Simulation summary

| Crystal | Space group | Case | Theory | Result |
|---|---|---|---|---|
| CsAgZn12Al2 | Amm2 | - | r2SCAN+rVV10 | magnetic moment 0.00 μB per atom |
| Ag2CdGeS4 | Pna21 | P_S | r2SCAN, against HSE06's band edges | defect donor level below the conduction band edge 1.74 eV; depth of the defect's deepest level from the nearer band edge 0.97 eV; acceptor level above the VBM 1.04 eV; photon energy at the acceptor emission maximum 0.88 eV |
| Pt5SnP | P4/mmm | - | r²SCAN | V/N 15.9 Å³/atom |
| Au9Ti24N16 | Cm | - | r²SCAN | energy relative to competing phases 61 meV/atom; cohesive energy (E_coh) 5.90 eV/atom; DOS(EF) 0.55 per eV per atom |